First-principles data

monoclinic In2UTe3 (C2/m) / r2SCAN+rVV10 / total magnetic moment per atom: 0.39 Bohr magnetons per atom